Computed values

[r2SCAN meta-GGA] molybdenum disilicide [I4/mmm], C11b structure, in shear on (011) along [100], other stresses relaxed: length of the most stretched Mo–Si bond at 0% shear strain = 2.605 Å, length of the most stretched Mo–Si bond at 1.4% shear strain = 2.622 Å, length of the most stretched Mo–Si bond at 3.5% shear strain = 2.649 Å, length of the most stretched Mo–Si bond at 7% shear strain = 2.698 Å, length of the most stretched Mo–Si bond at 10.5% shear strain = 2.756 Å, length of the most stretched Mo–Si bond at 14% shear strain = 2.824 Å